Calculated properties

SiHMe3 adsorbed on bare Ta(110) (coverage 0.81 per nm², reacted: split into SiC3H9 (on Ta) and H (on Ta), 1 Si-H bond opened) was studied in vdW-DF2 (remark: the same calculation in r2SCAN+rVV10 missed its lab check; other products may be lower), where its E_ads for reactive adsorption from the gas phase (negative if exothermic) equals -1.08 eV.
SiHCl3 on clean GaAs(110) (coverage 0.74 per nm², reacted: split into SiHCl2 (on As) and Cl (on Ga), 1 Si-Cl bond opened) was studied in r²SCAN+rVV10 (remark: this method missed its lab check; other products may be lower), where its E_ads for reactive adsorption from the gas phase (negative if exothermic) equals -1.12 eV.
Within ωB97M-V//r²SCAN+rVV10, Ti(OiPr)4 adsorbed on fluorinated rutile TiO2(110), with 5.2 terminal F and 5.2 bridging F per nm² (coverage 0.65 per nm², reacted: split into TiC9H21O3 (on F) and C3H7O (on Ti), 1 Ti-O bond opened) (remark: not checked against measurements; depends on the slab's thickness; the surface is metastable, as it has a lower form; other products may be lower) is found to have an E_ads for reactive adsorption from the gas phase (negative if exothermic) of -1.79 eV.
O2/monolayer MoSe2, freestanding (coverage 0.66 per nm², reacted: split into O (on Mo) and SeO (with Se from the surface, unbound), 1 O-O bond opened) was studied in ωB97M-V//r²SCAN+rVV10 (remark: not checked against measurements; other products may be lower), where its E_ads for reactive adsorption from the gas phase (negative if exothermic) equals -0.83 eV.
adsorbed SiHCl3 on a bare β-Si3N4 (0001) surface (coverage 0.67 per nm², reacted: split into SiHCl2 (on N and Si) and Cl (on Si), 1 Si-Cl bond opened) was studied in ωB97M-V//r²SCAN+rVV10 (remark: not checked against measurements; the surface is metastable, as it has a lower form; other products may be lower), where its E_ads for reactive adsorption from the gas phase (negative if exothermic) equals -4.09 eV.
SiH3(NiPr2) adsorbed on hydroxylated wurtzite ZnO(0001), with 5.6 bridging OH per nm² (coverage 0.92 per nm², reacted: split into SiC6H16N (on O) and H (on Zn), 1 Si-H bond opened) was studied in RPBE-D3//r²SCAN+rVV10 (remark: not checked against measurements; the slab has an unscreened polarization field; other products may be lower), where its E_ads for reactive adsorption from the gas phase (negative if exothermic) equals -2.08 eV.
InMe3 adsorbed on bare amorphous Al2O3 (coverage 0.90 per nm², reacted: split into InC2H6 (on O) and CH3 (on Al), 1 In-C bond opened) was studied in rev-vdW-DF2//r²SCAN+rVV10 (remark: not checked against measurements; one small patch, and a learned potential made the glass; other products may be lower), where its E_ads for reactive adsorption from the gas phase (negative if exothermic) equals -2.13 eV.
Within rev-vdW-DF2//r²SCAN+rVV10, SiH2(NEt2)2 adsorbed on bare bixbyite In2O3(111) (coverage 0.56 per nm², reacted: split into SiC8H21N2 (on O) and H (on O), 1 Si-H bond opened) (remark: not checked against measurements; electrons probably enter the slab's conduction band, so it's sensitive to the cell and method; other products may be lower) is found to have an E_ads for reactive adsorption from the gas phase (negative if exothermic) of -2.76 eV.
InMe3 adsorbed on InP(100)-(2×2), ending in P dimers with one H each (coverage 0.72 per nm², reacted: split into InC2H6 (on P) and CH3 (on P), 1 In-C bond opened) was studied in ωB97M-V//r²SCAN+rVV10 (remark: not checked against measurements; other products may be lower), where its E_ads for reactive adsorption from the gas phase (negative if exothermic) equals -2.31 eV.
Within ωB97M-V//r²SCAN+rVV10, AlMe2(OiPr) adsorbed on bare monoclinic HfO2(001) (coverage 0.95 per nm², reacted: split into AlC4H10O (on Hf and O) and CH3 (on Hf), 1 Al-C bond opened) (remark: not checked against measurements; counts from the monomer, though the vapour can be largely dimers; the surface is metastable, as it has a lower form; other products may be lower) is found to have an E_ads for reactive adsorption from the gas phase (negative if exothermic) of -4.81 eV.
Ti(NMe2)4 adsorbed on Ge(100)-(2×1), with one OH and one H on each dimer, and every OH on the same side of the row (coverage 0.78 per nm², reacted: split into TiC6H19N3O (with OH from the surface, unbound) and C2H6N (on Ge), 1 Ti-N bond opened) was studied in RPBE-D3//r²SCAN+rVV10 (remark: not checked against measurements; other products may be lower), where its E_ads for reactive adsorption from the gas phase (negative if exothermic) equals -1.23 eV.
Within rev-vdW-DF2//r²SCAN+rVV10, SiH2Cl2 on the bare dimer-reconstructed (100) surface of diamond, (2×1) with symmetric dimers (coverage 0.99 per nm², reacted: split into SiHCl2 (on C) and H (on C), 1 Si-H bond opened) (remark: the same calculation in r2SCAN+rVV10 missed its lab check; other products may be lower) is found to have an E_ads for reactive adsorption from the gas phase (negative if exothermic) of -3.88 eV.
acetylacetone (enol) adsorbed on bare tetragonal SrTiO3(001), TiO2-ended (coverage 0.83 per nm², reacted: split into C5H7O2 (on Ti) and H (on O), 1 O-H bond opened) was studied in r²SCAN+rVV10 (remark: the real surface's reconstruction is left out; other products may be lower), where its E_ads for reactive adsorption from the gas phase (negative if exothermic) equals -2.46 eV.
Within HSE06-D3//r²SCAN+rVV10, XeF2 on clean In0.5Ga0.5As(110) (coverage 0.69 per nm², reacted: split into Xe (unbound), F (on Ga) and F (on As), 2 Xe-F bonds opened) (remark: the same calculation in r2SCAN+rVV10 missed its lab check; the alloy is an ordered stand-in; other products may be lower) is found to have an E_ads for reactive adsorption from the gas phase (negative if exothermic) of -5.15 eV.
Within rev-vdW-DF2, Ti(OiPr)4 adsorbed on bare TiN(111), ending in Ti (coverage 0.68 per nm², reacted: split into TiC12H27O4 (on Ti) and H (on Ti), 2 C-H bonds opened and 1 Ti-H bond formed) (remark: the same calculation in r2SCAN+rVV10 missed its lab check; other products may be lower) is found to have an E_ads for reactive adsorption from the gas phase (negative if exothermic) of -6.56 eV.
Within vdW-DF2, O3 on the 0.25 ML fcc-O (2×2) precovered Pt(111) surface (coverage 0.94 per nm², reacted: split into O2 (on Pt) and O (on Pt), 1 O-O bond opened) (remark: not checked against measurements; other products may be lower) is found to have an E_ads for reactive adsorption from the gas phase (negative if exothermic) of -2.50 eV.
O3 on clean TiC(100) (coverage 0.82 per nm², reacted: split into 3 × O (on C and Ti), 2 O-O bonds opened) was studied in vdW-DF2 (remark: the same calculation in r2SCAN+rVV10 missed its lab check; other products may be lower), where its E_ads for reactive adsorption from the gas phase (negative if exothermic) equals -8.94 eV.
EtOH adsorbed on bare IrO2(110) (coverage 0.83 per nm², reacted: split into C2H5O (on Ir) and H (on O), 1 O-H bond opened) was studied in vdW-DF2 (remark: the same calculation in r2SCAN+rVV10 missed its lab check; the thin slab distorts; other products may be lower), where its E_ads for reactive adsorption from the gas phase (negative if exothermic) equals -2.22 eV.
RuO4/Si0.5Ge0.5(100) with OH bonded to the dimer Si and H bonded to the dimer Ge, alternating from side to side along the row (coverage 0.82 per nm², reacted: split into RuO2 (on Ge and Si), O (on Si) and O (on Ge and Si), 2 Ru-O bonds opened) was studied in r²SCAN+rVV10 (remark: not checked against measurements; one random arrangement of the alloy; other products may be lower), where its E_ads for reactive adsorption from the gas phase (negative if exothermic) equals -6.95 eV.
Within rev-vdW-DF2//r²SCAN+rVV10, CO2 adsorbed on GaN(0001), with OH on three in four of the top Ga atoms and H2O on the rest (coverage 0.95 per nm², reacted: CHO3 (with OH from the surface, on Ga)) (remark: not checked against measurements; the slab has an unscreened polarization field; the surface is metastable, as it has a lower form; other products may be lower) is found to have an E_ads for reactive adsorption from the gas phase (negative if exothermic) of -0.38 eV.
SiH2Cl2 adsorbed on AlN(0001), with OH on three in four of the top Al atoms and H2O on the rest (coverage 1.00 per nm², reacted: split into SiH2Cl (on O) and Cl (unbound), 1 Si-Cl bond opened) was studied in HSE06-D3//r²SCAN+rVV10 (remark: not checked against measurements; the slab has an unscreened polarization field; the surface is metastable, as it has a lower form; other products may be lower), where its E_ads for reactive adsorption from the gas phase (negative if exothermic) equals -1.43 eV.